Compound	Space group	System	Theory	Remark	Substitution energy [eV]
ordered Ge0.5Si0.5O2	Cmmm, #65	indium-for-silicon substitution (In_Si), 1 of 4 replaced	vdW-DF-cx	doubtful: it includes the strain energy of another functional's geometry	6.01
Sb2SSeTe	R3m, #160	chlorine-for-sulfur substitution (Cl_S), biaxial ε_∥ = -1.5% on (0001), doping level 1/7	LDA	-	0.03